According to r2SCAN+rVV10, NaBNH5 (Pbca) has a mean Bader charge on sodium atoms of 0.87 e, a mean Bader charge on boron atoms of 1.95 e, a mean Bader charge on nitrogen atoms of -1.48 e and a mean Bader charge on hydrogen atoms of -0.27 e. According to r2SCAN+rVV10, C9H7N7 (Pc) has a mean Bader charge on carbon atoms of 0.38 e, a mean Bader charge on hydrogen atoms of 0.19 e and a mean Bader charge on nitrogen atoms of -0.68 e.